Formula & System & Functional & Remark & O 1s binding energy shift relative to defect-free bulk in the initial-state approximation (single atom 3.3 Å from the defect centre) [eV] & O 1s binding energy shift relative to defect-free bulk in the initial-state approximation (single atom 3.4 Å from the defect centre) [eV] & O 1s binding energy shift relative to defect-free bulk in the initial-state approximation (single atom 3.6 Å from the defect centre) [eV] & Initial-state O 1s BE shift vs. the perfect crystal (avg. of 2 atoms, 3.7 Å from defect center) [eV] & O 1s binding energy shift relative to defect-free bulk in the initial-state approximation (single atom 3.8 Å from the defect centre) [eV] & O 1s binding energy shift relative to defect-free bulk in the initial-state approximation (single atom 4.6 Å from the defect centre) [eV] \\
\hline
m-hafnium dioxide & La–F complex (LaHf–FO), 0 charge state, on the oxygen site with 3 hafnium neighbors between 2.04 and 2.14 Å & DFT-r2SCAN & such values missed their lab check & -0.25 & -0.17 & 0.07 & 0.01 & 0.09 & 0.21 \\